* atomic H adsorbed on Ni/Si-terminated NiSi(010) (axes b < a < c): rev-vdW-DF2 minimum adsorbate–surface H–Si distance 1.51 Å
* H(ads) on tetragonal WSi2(112), Si-terminated: rev-vdW-DF2 minimum adsorbate–surface H–Si distance 1.51 Å